Within DFT (r2SCAN), Ta5Si3N [P63/mcm] is found to have a net moment of 0.00 μB per atom.
Within DFT (r2SCAN), Pd(HF2)F4 [C2/c] (remark: the magnetic order is undecided) is found to have a net moment of 0.00 μB per atom.